Simulation summary

## orthorhombic Ba2SrY3Ag3Al3 [Imm2, No. 44]
SevenNet-0 (machine-learned potential) results
remark: without LO-TO splitting
highest optical phonon frequency at Γ: 161 1/cm

## trigonal MgZn3Se2Te2 [P3m1, No. 156]
PET-OMat-S (machine-learned potential) results
lowest optical phonon frequency at Γ (imaginary shown as negative): 29.09 1/cm

## Cr2Mn3Al [P4/mmm], at 5 GPa
SCAN results
density of states N(E) averaged over approximately EF ± 0.2 eV: 0.465 states/eV per atom

## cubic vanadium chromium germanide V6CrGe [Pm-3, No. 200]
TPSS results
density of states N(E) averaged over approximately EF ± 0.2 eV: 0.843 states/eV per atom

## SnSi5N8 [I-4]
GFN1-xTB (tight binding) results
Voigt–Reuss–Hill shear modulus: 73.16 GPa
Hill Young's modulus EH: 193.5 GPa
stiffness matrix element C11: 253.7 GPa
stiffness matrix element C12: 157.8 GPa
stiffness matrix element C13: 143.5 GPa

## rhombohedral gallium thallium fluoride GaTlF6 [R-3, No. 148]
revTPSS results
remark: doubtful
hole effective mass mh* harmonically averaged over directions: 2.762 m₀

## orthorhombic mercury silver antimonide Hg2AgSb [Amm2, No. 38]
MS-PBEl results
density of states N(E) averaged over approximately EF ± 0.2 eV: 0.147 states/eV per atom

## Cu4RuAl5 [P4/mmm]
SOGGA11 results
atomic volume: 13.8 Å3/atom

## tetragonal CoPd2PtNi4 intermetallic [P4/mmm, No. 123]
DFT-HSE06 results
magnetization M: 0.84 μ_B/atom

## orthorhombic ScOF [Pmmn, No. 59]
rev-vdW-DF2 results
remark: doubtful
hole effective mass mh* harmonically averaged over directions: 1.403 m₀

## monoclinic ZrPt2SSe5 [Cm, No. 8]
PET-OMAD-S+D3(BJ) (machine-learned potential) results
remark: doubtful: it relaxed to a cell whose proportions differ from the given one's by over 8%
incompressibility: 54 GPa

## tetragonal CaZnSiGeN4 [I-4, No. 82], under biaxial strain of +2% in the (001) plane
DFT-HSE06 results
computed Eg^dir: 3.793 eV
ΔE vs. the undeformed cell: 3.773 meV atom⁻¹
average in-plane stress (tensile positive): 2.594 GPa

## monoclinic manganese chromium silicide MnCrSi2 [P21, No. 4]
DFT-r2SCAN results
atomic volume: 11.9 Å3/atom

## trigonal InAl5As4Sb2 [P3m1, No. 156]
SOGGA results
remark: without LO-TO splitting
highest optical phonon frequency at Γ: 352 1/cm

## trigonal rubidium manganese bismuth chloride RbMnBiCl6 [P312, No. 149]
DFT-PBEsol results
stiffness matrix element C44: 6.44 GPa
maximum local spin moment: 4.407 Bohr magnetons
E_MAE (easy axis > 0): 0.019 meV atom⁻¹
magnetocrystalline anisotropy energy density (positive for an easy axis): 0.094 MJ/m³
element-resolved orbital moment for the most magnetic element: 0.004 Bohr magnetons
VRH Poisson's ratio: 0.331

## hexagonal CaRh3Ga2 intermetallic [P6/mmm, No. 191]
DFT-r2SCAN results
volumetric mass density: 7.904 g/cm^3
average nearest-neighbour interatomic distance: 2.610 Å
a-axis lattice constant: 5.605 Å
cell length c: 3.770 Å
⟨dNN⟩ (Ga site, 6-fold coordination): 2.484 Å